First-principles data

| compound | system | functional | remark | result |
|---|---|---|---|---|
| β-Si3N4(0001) with 6.0 NH2 and 6.0 NH per nm² | band of the scissor of NH2 bonded to Si (3 modes per cell) at the reacting site before the step N-H* + Hf(OMe)4 → N-Hf(OMe)3* + MeOH, 1.5 nm² cell | r2SCAN+rVV10 | such values missed their lab check in r2SCAN+rVV10 | lower end of the band's harmonic frequency range 1523 cm^-1; highest harmonic frequency in the band 1533 cm^-1; harmonic frequency ω seen with the IR field perpendicular to the surface plane 1533 cm^-1; harmonic wavenumber for an electric field parallel to the surface 1525 cm^-1 |
| amorphous SiO₂ surface model (OH coverage = 4.1 nm⁻²) | band of the bend of CH bonded to two C and Hf (the 6th highest in wavenumber of 6 such; 3 modes per cell) at the reacting site after the step O-H* + O-Hf(C5H5)(NMe2)2* → (O)2Hf(C5H5)(NMe2)* + HNMe2 (earlier: HfCp(NMe2)3 binds at O-H and loses NMe2 as HNMe2), lateral cell size 1.5 nm² | r2SCAN+rVV10 | such values missed their lab check in r2SCAN+rVV10; one small patch, and a learned potential made the glass; the product may have lower forms | lower end of the band's harmonic frequency range 815 cm^-1; highest harmonic frequency in the band 842 cm^-1; harmonic frequency ω seen with the IR field perpendicular to the surface plane 828 cm^-1; harmonic wavenumber for an electric field parallel to the surface 833 cm^-1 |
| clean Si(001)-(2×1) surface | band of the bend of SiH bonded to Ge and two Si (2 modes per cell) at the reacting site after the step Si2H6(g) → Si2H5* + H* (at the two atoms of one dimer (bare Si and bare Ge)), lateral cell size 2.4 nm² | r2SCAN+rVV10 | the product may have lower forms | lower end of the band's harmonic frequency range 605 cm^-1; highest harmonic frequency in the band 626 cm^-1 |
| 4H-SiC(0001) surface with each topmost Si atom terminated by one H | band of the bend of SiH bonded to three C (10 modes per cell) at the reacting site before the step Si-H* + MoO2Cl2 → Si-MoO2Cl* + HCl, lateral cell size 1.0 nm² | r2SCAN+rVV10 | - | lower end of the band's harmonic frequency range 771 cm^-1; highest harmonic frequency in the band 816 cm^-1 |
| GaN(101̄0) slab with a single H adsorbed on every top-layer N and a single OH on every top-layer Ga | band of the bend of OH bonded to Ga (6 modes per cell), lateral cell size 1.0 nm² | r2SCAN+rVV10 | - | lower end of the band's harmonic frequency range 893 cm^-1; highest harmonic frequency in the band 946 cm^-1 |
| Ge(001)(2×1)-H | band of the twist of GeH2 bonded to two Ge (mixed with the wag of GeH2 bonded to two Ge; 2 modes per cell) at the reacting site before the step H* + H* → H2(g) (with both atoms from the first of two neighbouring top atoms that aren't dimerised (GeH-H and GeH-H); each site atom also has an outer H), lateral cell size 2.6 nm² | r2SCAN+rVV10 | - | lower end of the band's harmonic frequency range 556 cm^-1; highest harmonic frequency in the band 561 cm^-1 |
| Si₀.₅Ge₀.₅(001) slab with 2×1 reconstruction and H passivation of the remaining surface sites | band of the antisymmetric Si-H stretch of SiH3 bonded to Si (4 modes per cell) at the reacting site after the step Si2H6(g) → SiH3* + SiH3* (at the two atoms of one dimer (bare Si and bare Si)), lateral cell size 2.5 nm² | r2SCAN+rVV10 | the product may have lower forms | lower end of the band's harmonic frequency range 2205 cm^-1; highest harmonic frequency in the band 2211 cm^-1 |
| hydroxylated monoclinic HfO₂(1̄11) slab carrying 2.3 bridging and 2.3 terminal OH groups per square nanometer | band of the bend of OH bonded to two Hf (the lower in wavenumber of 2 such; 2 modes per cell) at the reacting site before the step O-H* + WF6 → O-WF5* + HF, lateral cell size 1.3 nm² | r2SCAN+rVV10 | such values missed their lab check in r2SCAN+rVV10 | lower end of the band's harmonic frequency range 923 cm^-1; highest harmonic frequency in the band 943 cm^-1 |
| AlN(0001), with NH2 on three in four of the top Al atoms and NH3 on the rest | band of the scissor of NH2 bonded to Al (the lower in wavenumber of 2 such; 6 modes per cell), 1.0 nm² cell | r2SCAN+rVV10 | the slab has an unscreened polarization field | lower end of the band's harmonic frequency range 1482 cm^-1; highest harmonic frequency in the band 1517 cm^-1 |
| fluorinated wurtzite ZnO(10-10), with 11.9 F per nm² | band of the antisymmetric Zn-F stretch of F bonded to three Zn (mixed with the skeletal bend at Zn bonded to four F and O; skeletal bend at Zn bonded to two F and two O; 12 modes per cell), lateral cell size 1.3 nm² | r2SCAN+rVV10 | such values missed their lab check in r2SCAN+rVV10; less sure, as it couples to atoms that were held | lower end of the band's harmonic frequency range 318 cm^-1; highest harmonic frequency in the band 418 cm^-1; harmonic frequency ω seen with the IR field perpendicular to the surface plane 330 cm^-1; harmonic wavenumber for an electric field parallel to the surface 378 cm^-1 |
| (0001)-oriented α-Al₂O₃ with a hydroxylated surface (15.3 bridging OH sites/nm²) | band of the Al-O stretch of OH bonded to two Al (the lower in wavenumber of 2 such; 2 modes per cell) at the reacting site after the step O-H* + MoOCl4 → O-MoOCl3* + HCl, lateral cell size 1.4 nm² | r2SCAN+rVV10 | such values missed their lab check in r2SCAN+rVV10; the product may have lower forms; less sure, as it couples to atoms that were held | lower end of the band's harmonic frequency range 669 cm^-1; highest harmonic frequency in the band 677 cm^-1 |